Relaxed structures from a DFT study of the recoil ejection of Mo from the surface of initially bare Mo(100), then modified (added N: 1.3 per nm²)

They can include metastable forms, forms that only their symmetry keeps from distorting, and reference structures, such as a clean host or a free molecule. Many lattices were held, and may come from another functional. Learned potentials proposed many of the starting structures, and made any amorphous part.

A slab (56 Mo and 1 N atoms, net moment 9.5 μB), relaxed in r2SCAN with the first 16 atoms held:
57
Lattice="8.8926 0 0 0 8.8926 0 0 0 23.9" pbc="T T F"
Mo 2.223 0 2
Mo 6.67 0 2
Mo 0 2.223 2
Mo 4.446 2.223 2
Mo 2.223 4.446 2
Mo 6.67 4.446 2
Mo 0 6.67 2
Mo 4.446 6.67 2
Mo 0 0 3.572
Mo 4.446 0 3.572
Mo 2.223 2.223 3.572
Mo 6.67 2.223 3.572
Mo 0 4.446 3.572
Mo 4.446 4.446 3.572
Mo 2.223 6.67 3.572
Mo 6.67 6.67 3.572
Mo 2.227 0 5.11
Mo 6.666 0 5.111
Mo 0 2.22 5.109
Mo 4.446 2.219 5.11
Mo 2.227 4.446 5.109
Mo 6.666 4.446 5.109
Mo 0 6.673 5.109
Mo 4.446 6.673 5.111
Mo 0 0 6.706
Mo 4.447 0 6.741
Mo 2.228 2.218 6.726
Mo 6.665 2.218 6.725
Mo 0 4.447 6.695
Mo 4.447 4.446 6.705
Mo 2.228 6.674 6.725
Mo 6.665 6.674 6.725
Mo 2.24 -0.001 8.245
Mo 6.653 -0.001 8.249
Mo 0 2.195 8.243
Mo 4.447 2.207 8.245
Mo 2.251 4.446 8.243
Mo 6.641 4.446 8.243
Mo 0 6.698 8.243
Mo 4.447 6.686 8.248
Mo 0 4.446 9.729
Mo 0.003 0 9.866
Mo 4.445 0.001 9.948
Mo 2.236 2.21 9.902
Mo 6.658 2.21 9.901
Mo 4.446 4.443 9.866
Mo 2.237 6.681 9.901
Mo 6.657 6.681 9.899
Mo 2.105 0.004 11.248
Mo 4.441 2.344 11.249
Mo 6.817 0.004 11.253
Mo 8.883 2.38 11.297
Mo 2.065 4.454 11.297
Mo 6.824 4.454 11.297
Mo 4.441 6.524 11.253
Mo 8.883 6.514 11.296
N 0 4.446 11.897
